Simulation summary

## CdGaS₂Cl (P2/m)
MACE-MPA-0 (machine-learned potential) results
shear modulus (Hill average): 16.91 GPa
Young's modulus (Hill average): 44.85 GPa

## Al₅PAsSb₃ (R3m)
PET-OMat-S (machine-learned potential) results
shear modulus (Hill average): 31.55 GPa
Young's modulus (Hill average): 79.63 GPa
elastic constant C11: 101.6 GPa
elastic constant C12: 34.80 GPa
elastic constant C13: 28.38 GPa
elastic constant C33: 115.9 GPa

## ScIn2YN4 (P3m1)
PET-MAD-S 1.6 (machine-learned potential) results
shear modulus (Hill average): 38.85 GPa
Young's modulus (Hill average): 104.8 GPa
elastic constant C11: 204.4 GPa
elastic constant C12: 113.4 GPa
elastic constant C13: 102.7 GPa
elastic constant C33: 103.2 GPa

## HgCd₅Se₅Te (Cm)
PET-MAD-S 1.6 (machine-learned potential) results
shear modulus (Hill average): 14.43 GPa
Young's modulus (Hill average): 39.12 GPa
Poisson's ratio (Hill average): 0.356
longitudinal speed of sound in a polycrystal: 3.298 km/s
transverse speed of sound in a polycrystal: 1.561 km/s
elastic Debye temperature: 168.2 K

## Li₂TaPO₆ (R3̄)
SevenNet-0 (machine-learned potential) results
shear modulus (Hill average): 114.0 GPa
Young's modulus (Hill average): 286.4 GPa
elastic constant C11: 334.1 GPa
elastic constant C12: 83.47 GPa
elastic constant C13: 150.8 GPa
elastic constant C33: 334.8 GPa

## NiFe₇B₄ (Cmm2)
PET-OMat-S (machine-learned potential) results
shear modulus (Hill average): 119.6 GPa
Young's modulus (Hill average): 305.9 GPa
Poisson's ratio (Hill average): 0.279
longitudinal speed of sound in a polycrystal: 7.183 km/s
transverse speed of sound in a polycrystal: 3.974 km/s
elastic Debye temperature: 633.5 K

## tetragonal thallium monoselenide (I4/mcm)
r²SCAN results
shear modulus (Hill average): 13.08 GPa
Young's modulus (Hill average): 33.77 GPa
elastic constant C11: 41.07 GPa
elastic constant C12: 16.94 GPa
elastic constant C13: 15.45 GPa

## MnCoNi6 (Pmm2)
MACE-MPA-0 (machine-learned potential) results
shear modulus (Hill average): 83.03 GPa
Young's modulus (Hill average): 216.9 GPa
Poisson's ratio (Hill average): 0.306
longitudinal speed of sound in a polycrystal: 5.855 km/s
transverse speed of sound in a polycrystal: 3.095 km/s
elastic Debye temperature: 460.9 K

## In₂GaAs₃ (P3m1)
GGA-PBEsol results
shear modulus (Hill average): 29.76 GPa
Young's modulus (Hill average): 76.38 GPa
elastic constant C11: 102.3 GPa
elastic constant C12: 38.58 GPa
elastic constant C13: 33.03 GPa
elastic constant C33: 115.2 GPa

## Li₂PdH₄ (I4/mmm)
MACE-MPA-0+D3(BJ) (machine-learned potential) results
shear modulus (Hill average): 15.62 GPa
Young's modulus (Hill average): 40.66 GPa
elastic constant C11: 102.2 GPa
elastic constant C12: -7.47 GPa
elastic constant C13: 9.08 GPa
elastic constant C33: 82.06 GPa

## ordered Hg₀.₅Zn₀.₅S (R3m)
Stillinger-Weber (force field) results
shear modulus (Hill average): 28.25 GPa
Young's modulus (Hill average): 76.45 GPa
elastic constant C11: 131.5 GPa
elastic constant C12: 66.23 GPa
elastic constant C13: 63.92 GPa
elastic constant C33: 130.1 GPa

## SrAl2ZrO6 (P4/mmm)
MACE-MPA-0 (machine-learned potential) results
shear modulus (Hill average): 124.4 GPa
Young's modulus (Hill average): 303.9 GPa
elastic constant C11: 319.3 GPa
elastic constant C12: 131.2 GPa
elastic constant C13: 97.28 GPa
elastic constant C33: 346.9 GPa

## CoRh (C2/m)
MACE-MPA-0 (machine-learned potential) results
shear modulus (Hill average): 111.5 GPa
Young's modulus (Hill average): 286.1 GPa
Poisson's ratio (Hill average): 0.283
longitudinal speed of sound in a polycrystal: 5.941 km/s
transverse speed of sound in a polycrystal: 3.268 km/s
elastic Debye temperature: 462.7 K

## Ca₂HfTeO₆ (C2/m)
SevenNet-l3i5 (machine-learned potential) results
shear modulus (Hill average): 64.72 GPa
Young's modulus (Hill average): 168.1 GPa
Poisson's ratio (Hill average): 0.298
longitudinal speed of sound in a polycrystal: 6.200 km/s
transverse speed of sound in a polycrystal: 3.323 km/s
elastic Debye temperature: 462.1 K

## PbTaO₃ (Pm3̄m), P = 20 GPa
CHGNet 0.3.0 (machine-learned potential) results
shear modulus (Hill average): 37.64 GPa
Young's modulus (Hill average): 106.9 GPa
elastic constant C11: 342.7 GPa
elastic constant C12: 164.6 GPa
elastic constant C44: 19.29 GPa
Poisson's ratio (Hill average): 0.420

## In₂GaNSb₂ (Imm2)
PET-OMat-S (machine-learned potential) results
remark: doubtful: it relaxed to a cell whose proportions differ from the given one's by over 8%
shear modulus (Hill average): 17.11 GPa
Young's modulus (Hill average): 45.84 GPa
Poisson's ratio (Hill average): 0.340
longitudinal speed of sound in a polycrystal: 3.395 km/s
transverse speed of sound in a polycrystal: 1.672 km/s
elastic Debye temperature: 190.7 K